Simulation summary

CaZn (P4/mmm) was studied in RPA@r²SCAN, where its enthalpy of formation equals -0.2 eV per atom.
Bi2O6RuTi (C2/m) was studied in GGA-PBEsol, where its volume per atom equals 12 Å^3/atom.
Within TM, Ag3Zr (Pm-3m) (constrained to the VAg3 lattice) is found to have an electronic density of states near the Fermi level (within about 0.2 eV) of 1.395 states/eV per atom and an average band velocity magnitude at EF of 2.561 10⁵ m/s.
Pd4Ti3 (I4/mmm) was studied in vdW-DF-cx, where its electronic density of states near the Fermi level (within about 0.2 eV) equals 0.957 states/eV per atom.
Cl6PdRa (R-3m) was studied in PET-MAD-S 1.6 (machine-learned potential) (remark: without LO-TO splitting), where its highest-frequency Γ mode without LO–TO splitting equals 302 cm-1.
Within HSE06, Au2K2Te4Zr (C222) is found to have a cell parameter a of 6.149 Å, a lattice parameter b of 15.09 Å, a c of 6.383 Å, a mass per unit volume of 6.021 g/cm³ and a mean NN distance of 2.984 Å.
NpPt (Cmcm) (+3% biaxial strain in the (001) plane, other dimensions held) was studied in PET-OMat-S (machine-learned potential), where its strain energy equals 25.85 meV/atom and its mean in-plane stress σ∥ (positive = tensile) equals 5.735 GPa.
Within MVS, ordered MnCo2Si0.5Ge0.5 (P4/mmm) ((001) biaxial strain, ε = +2%) is found to have a magnetic moment per atom of 1.3 μ_B/atom.
Co2IrNi (I4/mmm) was studied in PET-OMat-S (machine-learned potential), where its c44 equals 140.4 GPa, its Hill-averaged Poisson ratio equals 0.166, its longitudinal wave velocity of the polycrystalline aggregate equals 4.496 km/s, its aggregate shear-wave velocity VS equals 2.846 km/s and its ΘD (elastic) equals 409.8 K.
Hf4GaS8 (F-43m) (on the lattice of Ti4GaS8) was studied in MS0, where its electronic density of states near the Fermi level (within about 0.4 eV) equals 0.327 states/eV per atom.
Ba2NiO6Pt (P3m1) was studied in HSE06 (remark: doubtful: it includes the strain energy of another functional's geometry), where its enthalpy of formation equals -1.7 eV per atom.
Within PET-OMAD-S (machine-learned potential), PtPdAuGa (P4mm) is found to have a Voigt–Reuss–Hill shear modulus of 46.34 GPa, an E_Hill of 128.1 GPa, a c11 of 243.5 GPa, a c12 of 140.6 GPa, a c13 of 159.6 GPa and a c33 of 216.6 GPa.